[DFT (r2SCAN)] C14 Os2Tb: worst-axis ρ0λ = 12.3 ×10⁻¹⁶ Ω m²
[DFT (r2SCAN)] PdNi3Zr2HfAs4 (space group Pm, no. 6): worst-axis ρ0λ = 154 ×10⁻¹⁶ Ω m²
[DFT (r2SCAN)] In3Zr13 (space group Amm2, no. 38): worst-axis ρ0λ = 32.9 ×10⁻¹⁶ Ω m²
[DFT (r2SCAN)] Pt8Rh3Ni2 (space group P-1, no. 2): worst-axis ρ0λ = 10.2 ×10⁻¹⁶ Ω m², transport spin polarization Pt = -14 %
[DFT (r2SCAN)] InPt2Ba5 (space group Immm, no. 71): worst-axis ρ0λ = 34.6 ×10⁻¹⁶ Ω m²
[DFT (r2SCAN)] CrTiGe (space group I4/mmm, no. 139): worst-axis ρ0λ = 26.7 ×10⁻¹⁶ Ω m²
[DFT (r2SCAN)] Au4Sc3Si4 (space group Immm, no. 71): worst-axis ρ0λ = 68.8 ×10⁻¹⁶ Ω m²
[DFT (r2SCAN)] LaPtAg2 (space group Cmcm): worst-axis ρ0λ = 47.9 ×10⁻¹⁶ Ω m²
[DFT (r2SCAN)] Nb7Zn6 (space group R-3m): worst-axis ρ0λ = 43.4 ×10⁻¹⁶ Ω m²
[DFT (r2SCAN)] ZnCo2Ta2 (space group P4/mbm, no. 127): worst-axis ρ0λ = 28.9 ×10⁻¹⁶ Ω m²
[DFT (r2SCAN)] AcCoC2 (space group Amm2): worst-axis ρ0λ = 59.0 ×10⁻¹⁶ Ω m²
[DFT (r2SCAN)] Sc2Rh5Si (space group Pbam): worst-axis ρ0λ = 25.2 ×10⁻¹⁶ Ω m²
[DFT (r2SCAN)] ZnIr2La2 (space group C2/c, no. 15): worst-axis ρ0λ = 44.3 ×10⁻¹⁶ Ω m²
[DFT (r2SCAN)] Ga2In3Sr3 (space group Cmcm, no. 63): worst-axis ρ0λ = 67.7 ×10⁻¹⁶ Ω m²
[DFT (r2SCAN)] FeMn (space group C2/m, no. 12): worst-axis ρ0λ = 22.2 ×10⁻¹⁶ Ω m²
[DFT (r2SCAN)] AgPdSb4 (space group P21/c, no. 14): worst-axis ρ0λ = 18.2 ×10⁻¹⁶ Ω m²
[DFT (r2SCAN)] BiZr2 (space group C2/m, no. 12): worst-axis ρ0λ = 38.8 ×10⁻¹⁶ Ω m²
[DFT (r2SCAN)] ZrNiAl-type AlPdGd: worst-axis ρ0λ = 27.7 ×10⁻¹⁶ Ω m², transport spin polarization Pt = 8 %
[DFT (r2SCAN)] PtIr3Sc4 (space group R-3m, no. 166): worst-axis ρ0λ = 11.0 ×10⁻¹⁶ Ω m²
[DFT (r2SCAN)] Sc6SiS5 (space group C2/m, no. 12): worst-axis ρ0λ = 16.7 ×10⁻¹⁶ Ω m²
[DFT (r2SCAN)] Ga3Rh4MgCa2 (space group P-4m2, no. 115): worst-axis ρ0λ = 39.9 ×10⁻¹⁶ Ω m²
[DFT (r2SCAN)] Mg3Zn3Al8 (space group Immm): worst-axis ρ0λ = 14.9 ×10⁻¹⁶ Ω m²
[DFT (r2SCAN)] Pt9Hf2Mg (space group P4/mmm, no. 123): worst-axis ρ0λ = 19.3 ×10⁻¹⁶ Ω m²
[DFT (r2SCAN)] Fe3CaGe2 (space group P63/mmc, no. 194): worst-axis ρ0λ = 24.2 ×10⁻¹⁶ Ω m², transport spin polarization Pt = 66 %